* AgI (Fm-3m): DFT (PBE) mean electronic relative permittivity 7.383, long-wavelength refractive index (mean over directions) 2.717, birefringence (extraordinary less ordinary index) 0.000; vs measured: AgI (iodyrite, P63mc): size of the birefringence 0.01 (single crystal, at 589 nm); AgI (phase not stated): electronic permittivity 4.85 (square of refractive index, labelled sodium D line), refractive index 2.2
* GaInHgTe4 (I-4): DFT (PBE) (remark: doubtful) mean electronic relative permittivity 11.10, long-wavelength refractive index (mean over directions) 3.331
* CuAu-ordered Ga0.5Al0.5As: DFT-LDA (remark: doubtful) mean electronic relative permittivity 11.47
* zincblende CdS, under 2 GPa pressure: DFT (PBE) (remark: doubtful) mean electronic relative permittivity 6.201, long-wavelength refractive index (mean over directions) 2.490; vs measured: CdS (hawleyite, F-43m) at ambient pressure: refractive index 2.5 (at 589 nm); CdS (zincblende, F-43m) at ambient pressure: electronic permittivity 5.27
* WCu2S4 (P-42m): DFT-LDA mean electronic relative permittivity 6.510
* AlBN2 (P3m1), under 20 GPa pressure: DFT (PBEsol) mean electronic relative permittivity 4.787
* BiLiO3 (R-3c): DFT (PBEsol) (remark: doubtful) mean electronic relative permittivity 6.802, long-wavelength refractive index (mean over directions) 2.608
* ordered In0.5Sc0.5N (P3m1): DFT (PBE) mean electronic relative permittivity 6.730, long-wavelength refractive index (mean over directions) 2.594
* ordered W0.5Mo0.5Te2 (P-6m2): PBE+D3(BJ) (remark: doubtful) mean electronic relative permittivity 17.44, long-wavelength refractive index (mean over directions) 4.176
* Zr3TiS8 (P-43m): DFT (PBEsol) (remark: doubtful) mean electronic relative permittivity 17.80
* cubic AlP: r²SCAN+D3(BJ)-ATM mean electronic relative permittivity 7.316, long-wavelength refractive index (mean over directions) 2.705, birefringence (extraordinary less ordinary index) 0.000; vs measured: electronic permittivity 7.4 (cubic), refractive index 3 (zincblende, 298 K)
* InGa2AlP4 (P-4m2), +4.5% uniaxial strain along [001], other dimensions held: DFT (PBEsol) (remark: doubtful) mean electronic relative permittivity 10.74, long-wavelength refractive index (mean over directions) 3.277